Computed values

crystal  symmetry  case  method  remark  result
BaSnWO6  P312  on the lattice of SrSnWO6  MS-PBEl  -  calculated energy gap 2.6 eV
RbGaH4  F-43m  -0.5% biaxial strain in the (111) plane  r2SCAN meta-GGA  without LO-TO splitting  highest Γ-point phonon frequency 1870 cm^-1
Cs2KRhF6  Fm-3m, no. 225  -  BLYP  -  calculated energy gap 2.2 eV
Au2N2C2SO  Pm, no. 6  +1% equibiaxial strain in (001)  HSE06+D3  doubtful: two programs disagree under rVV10  b lattice parameter 6.522 Å; unit-cell parameter c 6.531 Å
Rh4Sn3Pb5  P-43m, no. 215  under uniaxial strain of +2.4% in the [110] direction, other dimensions fixed  DFT (PBEsol)  without LO-TO splitting  highest Γ-point phonon frequency 151 cm^-1
ordered Sn0.25Si0.75  Cmcm, no. 63  -3% equibiaxial strain in (001)  SG4  -  average volume per atom 22 Å³/atom
CsRbNiO2  Cmcm, no. 63  -  r2SCAN meta-GGA  doubtful  harmonic average of the effective mass of holes over crystal directions 1.934 m_0
ordered BeCd0.5Zn0.5Se2  P3m1, no. 156  -  HSE06 hybrid DFT  -  calculated energy gap 2.3 eV
ordered Sr0.5Ca0.5S  R-3m, no. 166  -  r2SCAN meta-GGA  -  lowest Γ-point phonon frequency excluding acoustic modes (imaginary reported as negative) 130.1 cm^-1; κL perpendicular to c at room temperature 9.372 W/(m·K)
Ni3AgN  Pm-3m, no. 221  -  HSE06 hybrid DFT  -  lowest Γ-point phonon frequency excluding acoustic modes (imaginary reported as negative) 149.2 cm^-1
RbBeSb  P-6m2, no. 187  -  DFT (PBEsol)  doubtful  relative permittivity εr (electronic contribution, averaged over directions) 7.890; lattice thermal conductivity κL along c at room temperature 2.241 W/(m·K); long-wavelength refractive index n∞ averaged over polarisation directions 2.809
ordered K0.5Na0.5GaSi  P4mm, no. 99  -  PET-OMat-S (machine-learned potential)  -  K0 27 GPa